r2SCAN+rVV10 predicts that Ga<sub>2</sub>NiSe<sub>4</sub> (P-3m1) (at T = 300 K) has a median velocity of phonons carrying heat along the best-conducting direction of 1.8 km s⁻¹ and a median τ of heat-carrying phonons along the κ<sub>max</sub> direction of 21 ps. r2SCAN with spin–orbit coupling predicts that positive charge carriers (holes) in S<sub>2</sub>Sb<sub>2</sub>Se (C2/m) (remark: The undoped crystal's own electrons and holes change the coefficient by 10 μV/K or more up to 10¹⁸ per cm³ at 900 K, and the second set's often at heavier doping and lower temperature too. Those values hang on the gap, and on giving electrons and holes the same relaxation time. r2SCAN usually makes a gap too narrow. HSE06 gives these bands a gap of 1.36 eV) has a 900 K Seebeck coefficient when doped to 1e+18 carriers per cubic centimeter of 562 uV/K, a 900 K Seebeck coefficient when doped to 1e+19 carriers per cubic centimeter of 510 uV/K, a 900 K Seebeck coefficient when doped to 1e+20 carriers per cubic centimeter of 318 uV/K and a 900 K Seebeck coefficient when doped to 1e+21 carriers per cubic centimeter of 144 uV/K. r2SCAN+U+rVV10 predicts that double perovskite Cl<sub>6</sub>Cs<sub>2</sub>FeNa has a mean force-constant self-term for Cs of 29 N/m, a mean force-constant self-term for Na of 38 N/m, a mean force-constant self-term for Fe of 139 N/m and a mean force-constant self-term for Cl of 59 N/m. r2SCAN gives Cu<sub>2</sub>S<sub>2</sub>Se<sub>2</sub>SiZn (Fmm2) a mean phonon frequency ⟨ω⟩ for Cu atoms of 122 cm⁻¹, a mean phonon frequency ⟨ω⟩ for Zn atoms of 138 cm⁻¹, a mean phonon frequency ⟨ω⟩ for Si atoms of 361 cm⁻¹, a mean phonon frequency ⟨ω⟩ for Se atoms of 168 cm⁻¹ and a mean phonon frequency ⟨ω⟩ for S atoms of 279 cm⁻¹.